Calculated properties

At the r²SCAN with half a core hole level, an O atom (neighbours Ga at 1.82 Å (which has 4 O), Ga at 1.89 Å (5 O), Ga at 1.97 Å (6 O)) in amorphous indium gallium oxide with an atomic In:Ga ratio of 1:5 (defect-free, melt-quenched sample 7, broadened by 1 eV, energy scale aligned to the experimental peak of ZnO) (remark: not checked against measurements; a learned potential made the glass) shows an O K-edge absorption intensity at the top of peak 1 of 3 (as a cross section) of 0.89 Mb, an O K-edge XAS intensity at the top of peak 2 of 3 (as a cross section) of 0.95 Mb and a maximum cross-section of the 3rd of 3 peaks in the O K-edge absorption spectrum of 1.06 Mb. At the LAK with a full core hole on r²SCAN geometries level, an O atom (neighbours Ga at 1.83 Å (which has 3 O), Ga at 1.88 Å (4 O), Zn at 2.01 Å (4 O); 1.74 Å from the defect) at an O vacancy (charge 0; the missing O was bonded to 1 In, 1 Ga and 1 Zn; nearest metals Zn at 2.1 Å, In at 2.3 Å, Ga at 2.5 Å, Ga at 2.6 Å and Zn at 3.2 Å) in amorphous In-Ga-Zn oxide (In:Ga:Zn = 3:2:1) (1 eV broadening, energy scale calibrated to ZnO's measured peak) (remark: not checked against measurements; a learned potential made the glass) shows an O K-edge absorption intensity at the top of peak 1 of 4 (as a cross section) of 0.80 Mb, an O K-edge XAS intensity at the top of peak 2 of 4 (as a cross section) of 0.99 Mb, a maximum cross-section of the 3rd of 4 peaks in the O K-edge absorption spectrum of 0.57 Mb and an O K-edge XAS intensity at the top of peak 4 of 4 (as a cross section) of 0.50 Mb.